an extra O atom in amorphous WSi2, in one cell, at the highest saddle of the easiest endless path, with nearby atoms Si 1.71, Si 1.77, Si 1.96, W 2.58 Å away | r²SCAN (remark: a learned potential made the glass; no mode is imaginary here, as the unstable one also moves the host) | vibrational frequency ν_min of O (lowest of 3 modes, fixed host) 147 cm^-1 | ν_2 of O (fixed host, ν_1 ≤ ν_2 ≤ ν_3) 373 cm^-1 | ν_max of the three O modes (host fixed) 652 cm^-1
subsurface interstitial O under the Si-terminated C54-TiSi2(111) surface, axes a < b < c, the most weakly bound atom of an adsorbed layer of 10.3 O atoms/nm² (7 per cell), with the others left on the surface, most stable site up to 2.15 Å deep | rev-vdW-DF2 (remark: the clean surface is partly reconstructed; metastable, as a structure with another adatom moved lies lower) | vibrational wavenumber of O in the frozen host (lowest of its three modes) 342 cm^-1 | ν_mid(O) (middle of 3 modes, fixed host) 350 cm^-1 | O local vibrational mode (LVM) frequency, highest of three, host frozen 509 cm^-1
O absorbed interstitially just under the Si-terminated NiSi2(111) surface, 3 O adatoms per cell (5.9 nm⁻²), the most weakly bound one moved to its preferred subsurface site no deeper than 2.58 Å while the rest remain adsorbed | rev-vdW-DF2 (remark: the layer reconstructs the surface, and other reconstructions may be lower; a whole plane shifted sideways, so it may depend on the slab's size) | vibrational wavenumber of O in the frozen host (lowest of its three modes) 276 cm^-1 | ν_mid(O) (middle of 3 modes, fixed host) 565 cm^-1 | O local vibrational mode (LVM) frequency, highest of three, host frozen 670 cm^-1
Si-terminated CoSi2(111) with O at the transition state for inward diffusion, O coverage 2.0 atoms/nm², between the most stable subsurface sites at depths of up to 2.58 Å and 2.58–5.16 Å | rev-vdW-DF2 | O vibrational frequency (lower of two transverse modes, frozen lattice) 391 cm^-1 | O vibrational frequency (higher of two transverse modes, frozen lattice) 687 cm^-1